DFT results

| crystal | space group | case | method | remark | result | expt. |
|---|---|---|---|---|---|---|
| rutile SnO₂ | P4₂/mnm, No. 136 | +2.4% biaxial strain in the (110) plane | GW (G₀W₀@PBE) | - | theoretical electronic band gap 1.62 eV | unstrained SnO2 (rutile, P42/mnm): band gap 3.59 eV (direct forbidden) |
| GaN | - | - | B3LYP | - | theoretical direct band gap 3.625 eV | band gap 3.45 eV (298 K, direct) |
| TiO2 | P42/nmc | on the lattice of ZrO2 | PBE | - | average nearest-neighbor distance ⟨dNN⟩ 1.963 Å; average Ti-site bond length (4 nearest neighbors) 1.963 Å | - |
| Li₂NaH₃ | P3̄m1, No. 164 | -2% uniaxial strain along [11-20] | GW (G₀W₀@PBE) | - | theoretical direct band gap 5.844 eV | - |
| wurtzite ZnS | P63mc | +1.2% biaxial strain in the (0001) plane | PBE | - | static dielectric constant ε0 9.5 | unstrained ZnS (phase not stated): static permittivity 8.3 (bulk value) |
| NiPt₃GeSi₃ | Pm, No. 6 | +1% uniaxial strain along [100] | MACE-MPA-0 (machine-learned potential) | - | cell volume per atom 14.9 Å³ per atom | - |
| MgHg3S3Se | Pm | - | PET-MAD-S 1.6 (machine-learned potential) | - | cell volume per atom 26.1 Å³ per atom | - |
| MoTa₂N₃ | P6̄, No. 174 | - | PET-OMat-S (machine-learned potential) | without LO-TO splitting | ω_max(Γ) 661 1/cm | - |
| Al₂Mo₃Ti₃C₄ | P3̄m1, No. 164 | at 8 GPa | r2SCAN | - | cell volume per atom 12.1 Å³ per atom | - |
| InSc₂YN₄ | I4̄m2, No. 119 | - | PBEsol | - | C13 113.3 GPa; C33 343.8 GPa; C44 134.2 GPa; Hill-averaged Poisson ratio 0.227; longitudinal sound speed in the polycrystalline material 7.787 km/s; aggregate shear-wave velocity VS 4.630 km/s | - |
| PbSiC₂ | P3m1, No. 156 | -1.5% biaxial strain in the (10-10) plane | PET-OMat-S (machine-learned potential) | - | lowest optical phonon frequency at Γ (imaginary shown as negative) 131.9 1/cm | - |
| VAlN₂H | P6̄m2, No. 187 | - | SCAN | - | D(E) averaged from about 0.2 eV below to about 0.2 eV above EF 0.143 states/eV per atom; electron spin polarization in an energy window around EF -6.26 %; largest local magnetic moment (spin contribution) 0.878 Bohr magnetons | - |